Simulation summary

When the reaction ZrCp2Cl2* + Si* → ZrCp2Cl* + SiCl* on Si-terminated ZrSi2(021) (axes c < a < b) is calculated with rev-vdW-DF2 (remark: the barrier may be far too high, as the path may not begin at the reactant's lowest pose), the dTS(Zr-Cl), breaking bond is 3.06 angstrom, the Cl–Si distance in the transition state, forming bond is 2.27 angstrom, the imaginary frequency of the transition state (magnitude, rigid slab) is 87 cm⁻¹, the total net Bader charge of the adsorbed species in the TS geometry is -0.22 e and the ZPE difference between transition state and initial state is 0.00 eV.

When the Langmuir–Hinshelwood step ZrCpCl3* + Al(CH3)2Cl* → ZrCpCl2* + Al(CH3)2Cl2* on D0_23-type ZrAl3(110) with Al termination is calculated with rev-vdW-DF2 (remark: further bonds break past the saddle), the dTS(Zr-Cl), breaking bond is 3.62 angstrom, the Cl–Al distance in the transition state, forming bond is 3.35 angstrom, the imaginary frequency of the transition state (magnitude, rigid slab) is 36 cm⁻¹, the total net Bader charge of the adsorbed species in the TS geometry is -2.42 e and the ZPE difference between transition state and initial state is 0.01 eV.